DFT results

[r2SCAN+U+rVV10] triclinic MgCr₂F₁₂ (space group P1̄): electrons per atom (filled shells, Cr 3d) = 3.6, band centre from the valence band top (filled shells, Cr 3d) = -4.57 eV, electrons per atom (filled shells, F 2p) = 5.5, band centre from the valence band top (filled shells, F 2p) = -3.08 eV